Calculated properties

compound  symmetry  method  result
monoclinic Sr2CuPaO6(11-2) surface  P21/c, No. 14  r2SCAN meta-GGA  surface energy 1.05 J/m2
hexagonal Hf3Ti5V  P-62m, No. 189  r2SCAN meta-GGA  density 8.07 g/cm³; energy above competing phases 43 meV/atom; cohesive energy 5.21 eV/atom; states at Fermi level 0.82 per eV per atom
hexagonal beryllium tungstate  P63mc, No. 186  HSE06 hybrid DFT  calculated band gap 6.41 eV
orthorhombic ZnGaAlO4  Imma, No. 74  HSE06 hybrid DFT  calculated least direct gap 5.17 eV; calculated band gap with spin-orbit coupling 5.09 eV; density 5.43 g/cm³; energy above competing phases 7 meV/atom